First-principles data

A-La2O3, C(O), spin-polarized, total moment 0 μB at charge state +6 and 1 μB at charge state +5, not the lowest-energy structure but a metastable one at charge state +5 by HISS + one-dimensional multiphonon theory with HSE06 coupling (remark: it has rearranged away from the named sites; one charge is never the lowest (negative U); an unsure charge correction; one vibration describes it poorly; from an extrapolated curve; other routes probably dominate; such values missed their lab check badly, and real capture can be far faster) → direct non-radiative multiphonon capture cross-section for electrons at 300 K, defect initially in charge state +6 8.7e-18 cm²
monoclinic HfO2 [P21/c], N on O's site next to a vacancy of O, on the O site with 4 Hf neighbours at a mean 2.20 Å and the O site with 3 Hf neighbours at a mean 2.08 Å, net spin 0 μB at charge +1 and 1 μB at charge 0 by r²SCAN + one-dimensional multiphonon theory with HSE06 coupling (remark: the host also self-traps holes; other routes probably dominate; such values missed their lab check badly, and real capture can be far faster) → direct multiphonon-emission cross section for valence-band hole capture at 300 K, q = 0 1.3e-24 cm²
beta-N4Si3 [P63/m], V(N)-Hf(Si), N site type: 3 × Si at mean 1.74 Å, spin polarization 1 μB at q = -2 and 0 μB at q = -3 by HISS + one-dimensional multiphonon theory with HSE06 coupling (remark: the repulsion is overstated; such values missed their lab check badly, and real capture can be far faster) → direct non-radiative multiphonon capture cross-section for electrons at 300 K, defect initially in charge state -2 6.7e-21 cm²
HfO4Zr [Pc], V(O)-Y(Zr), on the O sublattice with 1 Hf and 2 Zr neighbours, average bond length 2.11 Å, total magnetization 0 μB for q = -1 and 1 μB for q = -2, in a metastable structure at q = -1 by r²SCAN + one-dimensional multiphonon theory with HSE06 coupling (remark: one charge is never the lowest (negative U); the pair isn't bound at some charges; from an extrapolated curve; such values missed their lab check badly, and real capture can be far faster) → direct non-radiative multiphonon capture cross-section for electrons at 300 K, defect initially in charge state -1 4.9e-20 cm²
InGaZnO4 [P2/m], F on O's site next to Li on Zn's site, with its cations ordered, on the O site with 3 In + 1 Zn neighbours at a mean 2.12 Å, net spin 2 μB at charge +2 and 1 μB at charge +1 by HISS + one-dimensional multiphonon theory with HSE06 coupling (remark: such values missed their lab check badly, and real capture can be far faster) → direct multiphonon-emission cross section for valence-band hole capture at 300 K, q = +1 2.4e-20 cm²
alpha-Al2O3, H(i)-Zn(Al), spin-polarized, total moment 0 μB at charge state 0 and 1 μB at charge state -1, not the lowest-energy structure but a metastable one at charge state -1 by DD-r²SCAN + one-dimensional multiphonon theory with HSE06 coupling (remark: one charge is never the lowest (negative U); one vibration describes it poorly; the carrier changes its orbital on the way; from an extrapolated curve; such values missed their lab check badly, and real capture can be far faster) → direct non-radiative multiphonon capture cross-section for electrons at 300 K, defect initially in charge state 0 5.9e-20 cm²
zinc-blende AsGa, O(As), net spin moment: 0 μB for charge +1, 1 μB for charge 0 by r²SCAN + one-dimensional multiphonon theory with HSE06 coupling (remark: one charge is never the lowest (negative U); from an extrapolated curve; such values missed their lab check badly, and real capture can be far faster) → direct multiphonon-emission cross section for valence-band hole capture at 300 K, q = 0 2e-16 cm²
4H-CSi [P63mc], Ru(i), net spin moment: 0 μB for charge +2, 1 μB for charge +1 by HISS + one-dimensional multiphonon theory with HSE06 coupling (remark: from an extrapolated curve; other routes probably dominate; such values missed their lab check badly, and real capture can be far faster) → direct non-radiative multiphonon capture cross-section for electrons at 300 K, defect initially in charge state +2 1.1e-16 cm²
β-Ga2O3 [C2/m], C on O's site next to interstitial H, on the O site with 3 Ga neighbours at a mean 1.91 Å, net spin 0 μB at charge +3 and 1 μB at charge +2, in a metastable form at charge +3 by HISS + one-dimensional multiphonon theory with HSE06 coupling (remark: it has rearranged away from the named sites; one charge is never the lowest (negative U); the host also self-traps holes; the repulsion is overstated; such values missed their lab check badly, and real capture can be far faster) → direct multiphonon-emission cross section for valence-band hole capture at 300 K, q = +2 3.5e-24 cm²
wurtzite GaN [P63mc], P on N's site next to interstitial Ga, net spin 0 μB at charge +3 and 1 μB at charge +2, in a metastable form at charge +2 by r²SCAN + one-dimensional multiphonon theory with HSE06 coupling (remark: one charge is never the lowest (negative U); other routes probably dominate; the repulsion is overstated; such values missed their lab check badly, and real capture can be far faster) → direct multiphonon-emission cross section for valence-band hole capture at 300 K, q = +2 6.7e-23 cm²
cubic CdTe, Ru(Cd), spin-polarized, total moment 3 μB at charge state +1 and 4 μB at charge state 0, not the lowest-energy structure but a metastable one at charge state +1 by r²SCAN + one-dimensional multiphonon theory with HSE06 coupling (remark: a lower electronic state was found; from an extrapolated curve; near or past the s-wave limit, so it only shows fast capture; such values missed their lab check badly, and real capture can be far faster) → direct multiphonon-emission cross section for valence-band hole capture at 300 K, q = 0 8.3e-14 cm²
zinc-blende TeZn, Sb(Zn), net spin moment: 1 μB for charge +2, 0 μB for charge +1 by HISS + one-dimensional multiphonon theory with HSE06 coupling (remark: other routes probably dominate; such values missed their lab check badly, and real capture can be far faster) → direct multiphonon-emission cross section for valence-band hole capture at 300 K, q = +1 2.2e-19 cm²
sphalerite SeZn, As(Se), net spin moment: 0 μB for charge +1, 1 μB for charge 0 by HSE06 + one-dimensional multiphonon theory (remark: one vibration describes it poorly; from an extrapolated curve; such values missed their lab check badly, and real capture can be far faster) → direct multiphonon-emission cross section for valence-band hole capture at 300 K, q = 0 5.3e-16 cm², direct multiphonon-emission cross section for valence-band hole capture at 150 K, q = 0 1.3e-18 cm², direct multiphonon-emission cross section for valence-band hole capture at 450 K, q = 0 3.4e-15 cm², hole trapping coefficient at 300 K via direct multiphonon emission, trap charge state 0 prior to capture 6.4e-09 cm³/s, Ea(σp) near 300 K, q = 0 before capture 0.15 eV
BN [F-43m], Zn on B's site, net spin 2 μB at charge +1 and 1 μB at charge 0 by HISS + one-dimensional multiphonon theory with HSE06 coupling (remark: such values missed their lab check badly, and real capture can be far faster) → direct multiphonon-emission cross section for valence-band hole capture at 300 K, q = 0 1.9e-14 cm²
zinc-blende ZnS [F-43m], Co on Zn's site, net spin 3 μB at charge 0 and 2 μB at charge -1 by HSE06 + one-dimensional multiphonon theory (remark: such values missed their lab check badly, and real capture can be far faster) → direct non-radiative multiphonon capture cross-section for electrons at 300 K, defect initially in charge state 0 2.9e-15 cm², direct non-radiative multiphonon capture cross-section for electrons at 150 K, defect initially in charge state 0 4e-15 cm², direct non-radiative multiphonon capture cross-section for electrons at 450 K, defect initially in charge state 0 2.2e-15 cm², electron trapping coefficient at 300 K via direct multiphonon emission, trap charge state 0 prior to capture 7.6e-08 cm³/s, apparent activation energy for thermally activated electron capture, from σn(T) near 300 K, capture at charge 0 -0.01 eV
B1 MgO, Sc(Mg), net spin moment: 0 μB for charge +1, 1 μB for charge 0 by HISS + one-dimensional multiphonon theory with HSE06 coupling (remark: the carrier changes its orbital on the way; from an extrapolated curve; other routes probably dominate; such values missed their lab check badly, and real capture can be far faster) → direct non-radiative multiphonon capture cross-section for electrons at 300 K, defect initially in charge state +1 1.1e-16 cm²
hafnon (HfO4Si), N(O), spin-polarized, total moment 1 μB at charge state +2 and 0 μB at charge state +1, not the lowest-energy structure but a metastable one at charge state +1 by DD-r²SCAN + one-dimensional multiphonon theory with HSE06 coupling (remark: one charge is never the lowest (negative U); the same atoms are lower as another defect; such values missed their lab check badly, and real capture can be far faster) → direct multiphonon-emission cross section for valence-band hole capture at 300 K, q = +1 3.1e-20 cm²
zinc-blende InP [F-43m], Ag(In), net spin moment: 2 μB for charge 0, 1 μB for charge -1 by r²SCAN + one-dimensional multiphonon theory with HSE06 coupling (remark: from an extrapolated curve; other routes probably dominate; such values missed their lab check badly, and real capture can be far faster) → direct multiphonon-emission cross section for valence-band hole capture at 300 K, q = -1 1.1e-14 cm²
zinc-blende GeSi, Ir(Si), alloy with ordered site occupancy, spin-only moment 0 μ_B at charge state +1, 1 μ_B at charge state 0 by HSE06 + one-dimensional multiphonon theory (remark: other routes probably dominate; such values missed their lab check badly, and real capture can be far faster) → direct multiphonon-emission cross section for valence-band hole capture at 300 K, q = 0 7.4e-20 cm², direct multiphonon-emission cross section for valence-band hole capture at 150 K, q = 0 7.7e-23 cm², direct multiphonon-emission cross section for valence-band hole capture at 450 K, q = 0 2.5e-18 cm², hole trapping coefficient at 300 K via direct multiphonon emission, trap charge state 0 prior to capture 1.3e-12 cm³/s, Ea(σp) near 300 K, q = 0 before capture 0.24 eV
diamond cubic Si [Fd-3m], Fe(i)-Al(Si), net spin moment: 4 μB for charge +1, 3 μB for charge 0 by HSE06 + one-dimensional multiphonon theory (remark: from an extrapolated curve; such values missed their lab check badly, and real capture can be far faster) → direct multiphonon-emission cross section for valence-band hole capture at 300 K, q = 0 1.3e-15 cm², direct multiphonon-emission cross section for valence-band hole capture at 150 K, q = 0 1.3e-15 cm², direct multiphonon-emission cross section for valence-band hole capture at 450 K, q = 0 1.2e-15 cm², hole trapping coefficient at 300 K via direct multiphonon emission, trap charge state 0 prior to capture 2e-08 cm³/s, Ea(σp) near 300 K, q = 0 before capture 0.00 eV
wurtzite AlN [P63mc], O(i), spin-polarized, total moment 1 μB at charge state -1 and 0 μB at charge state -2, not the lowest-energy structure but a metastable one at charge state -2 by HSE06 + one-dimensional multiphonon theory (remark: one charge is never the lowest (negative U); one vibration describes it poorly; depends on where the coupling is taken; such values missed their lab check badly, and real capture can be far faster) → direct non-radiative multiphonon capture cross-section for electrons at 300 K, defect initially in charge state -1 3.4e-18 cm², direct non-radiative multiphonon capture cross-section for electrons at 150 K, defect initially in charge state -1 5.1e-19 cm², direct non-radiative multiphonon capture cross-section for electrons at 450 K, defect initially in charge state -1 9.6e-18 cm², electron trapping coefficient at 300 K via direct multiphonon emission, trap charge state -1 prior to capture 7.2e-11 cm³/s, apparent activation energy for thermally activated electron capture, from σn(T) near 300 K, capture at charge -1 0.07 eV